Calculated properties

trigonal Mg₃Y₃PdGa₂ intermetallic [P31m, #157], neutral Ga-on-Mg antisite, 27 atoms/cell by GGA-PBEsol → density of electronic states g(E) within roughly 0.4 eV on either side of the Fermi level 0.640 states/eV per atom
monoclinic CrPO₄F [C2/c, #15], neutral native P interstitial, 28 atoms/cell by AK13 → calculated largest spacing between adjacent energy levels near the Fermi level 1.166 eV, calculated E_gap (HOMO-LUMO) 1.166 eV
orthorhombic plumbic oxide (PbO₂) [Pnma, #62], (001) surface plane, 8.5 Å thick film by LDA (remark: doubtful: it includes the strain energy of another functional's geometry) → surface energy γ 1.45 J/m²
orthorhombic lanthanum platinum gallium silicide La₂Pt₃GaSi₄ [C222, #21] by r2SCAN+D3(BJ)-ATM → density of electronic states g(E) within roughly 0.4 eV on either side of the Fermi level 0.312 states/eV per atom
SiN2 [Pa-3], Cu substituting for Si, 1 in 8 by BLYP → total spin moment per cell 1 μB, highest spin magnetic moment among all atomic sites 0.376 μB
hexagonal niobium cobalt phosphide NbCoP [P6̄2m, #189], (101̄0) surface plane, 5.2 Å thick film by r²SCAN → surface energy γ 2.69 J/m²
Y7In2Se3 [C2/m] by SevenNet-l3i5 (machine-learned potential) → K_0 53 GPa
rhombohedral calcium gadolinium oxide Ca₃Gd₄O₉ [R3, #146], In-on-Ca substitution (site 3 of 3), 1/6 substitution by GGA-PBEsol → calculated largest spacing between adjacent energy levels near the Fermi level 1.272 eV, calculated E_gap (HOMO-LUMO) 0.000 eV
SrCaSn2O6 [Pmn21], V substituting for Sn, 1 in 8 by TM (remark: doubtful) → calculated largest spacing between adjacent energy levels near the Fermi level 1.817 eV
ScAg₈Zn₂ intermetallic, slab model of the (110) surface, ~8 Å thick, indexed on the ordered crystal's axes by r²SCAN → work function Φ 4.32 eV
orthorhombic lutetium scandium aluminum nitride Lu₃Sc₃Al₂N [Fmm2, #42] by PET-OMAD-S (machine-learned potential) → K_0 74 GPa
K2CdN12 [C2/m], neutral K vacancy, 45-atom cell by LDA (remark: doubtful) → total spin moment per cell 1 μB
orthorhombic beryllium mercury sulfide BeHgS₂ [Pna2₁, #33], (100) surface plane, 12.8 Å thick film by HSE → surface energy γ 0.31 J/m²
trigonal CdAt₂ [P3̄m1, #164] by HSE06+D3 → average volume per atom 39.5 Å³ per atom
ScMn4P2 [P42/mnm] by SevenNet-l3i5 (machine-learned potential) (remark: without LO-TO splitting) → highest Γ-point phonon frequency 430 1/cm
tetragonal CaMgLa₂ intermetallic [P4/mmm, #123], (110) surface plane, 5.7 Å thick film by HSE03+SOC (remark: doubtful) → density of electronic states g(E) within roughly 0.2 eV on either side of the Fermi level 0.907 states/eV per atom
Pt₅Ag₆ intermetallic, slab model of the (100) surface, slab thickness ca. 9 Å, Miller indices {211} in the underlying cubic lattice, Pd substitution at the outermost Pt positions by HSE → density of electronic states g(E) within roughly 0.2 eV on either side of the Fermi level 0.347 states/eV per atom
CaP2N4 [Cc], neutral N vacancy (site 2 of 4), 28-atom cell by BEEF-vdW → total spin moment per cell 1 μB, highest spin magnetic moment among all atomic sites 0.172 μB
tetragonal zirconium nickel silicide ZrNiSi [P4/nmm, #129], Cu-on-Ni substitution, 1/8 substitution by r²SCAN → substitution energy 0.58 eV
monoclinic Mo₃S₃SeTe₂ [Cm, #8], atomically thin sheet, 1 monolayer by HSE06+D3 → cleavage energy E_cl 0.36 J/m²
orthorhombic Cs₂AuBi intermetallic [Cmcm, #63], neutral Au-on-Cs antisite, 32 atoms/cell by HSE → calculated largest spacing between adjacent energy levels near the Fermi level 1.099 eV, calculated E_gap (HOMO-LUMO) 1.099 eV
tetragonal La₂Cu₃CdSn₄ intermetallic [P4̄m2, #115] by r²SCAN → reflectance at 589 nm 56.05 %, index of refraction at 589 nm 3.331, extinction coefficient at 589 nm 3.399, index of refraction at 193 nm 1.084, extinction coefficient at 193 nm 2.205
monoclinic Al₃Ga₃N₂P₃As [Cm, #8] by r²SCAN → volumetric mass density 3.948 g cm⁻³, mean distance to the closest neighbouring atom 2.125 angstrom, lattice parameter a 6.247 angstrom, b lattice parameter 10.95 angstrom, c lattice constant 6.313 angstrom, angle between the a and c axes of the conventional cell 108.8 °
monoclinic rhodium silicide RhSi₂ [C2/m, #12], Pt-on-Rh substitution, 1/12 substitution by GGA-PBEsol → substitution energy 0.13 eV
PdAg3 [P63/mmc], neutral Pd vacancy, 24-atom cell by GGA-PBEsol → density of electronic states g(E) within roughly 0.4 eV on either side of the Fermi level 0.286 states/eV per atom
Ba3ZrFe2O9 [P-3m1], Ca substituting for Ba (site 2 of 2), 1 in 9 by MS1 (remark: doubtful: the cells may differ in a second way, such as a distortion that only some of them made, so their differences needn't come from the stated change) → highest spin magnetic moment among all atomic sites 3.924 μB
tetragonal Rh₂ZnIn₂ intermetallic [P4/mbm, #127], (100) surface plane, 6.5 Å thick film by HSE → density of electronic states g(E) within roughly 0.2 eV on either side of the Fermi level 0.607 states/eV per atom
monoclinic Pt₂NiCuAl₆ intermetallic [Cm, #8], (010) surface plane, 8.3 Å thick film by SevenNet-0 (machine-learned potential) → surface energy γ 1.01 J/m²
Ba3Al5 [P63/mmc], Ge substituting for Al (3-fold site), 1 in 20 by r²SCAN → lattice parameter a 6.001 angstrom, c lattice constant 14.91 angstrom, doped-site bond distance d_avg, averaged over the 3 nearest neighbours 2.697 angstrom, atomic volume change ΔΩ/Ω_0 -0.826 %
6H-SiC [P63mc], Mo substituting for Si (site 3 of 3), 1 in 24 by PBEsol+DMFT → largest persistent d-electron local moment in the paramagnet 1.621 μB, maximum instantaneous local moment of a d shell 2.201 μB
tetragonal beryllium copper silver chloride BeCuAgCl₄ [I4̄, #82] by r²SCAN (remark: doubtful) → directional harmonic mean hole mass ⟨1/m_h*⟩⁻¹ 3.169 m₀
cubic Ti₅Ni₃ intermetallic [Im3̄m, #229] by mBEEF → average volume per atom 13.9 Å³ per atom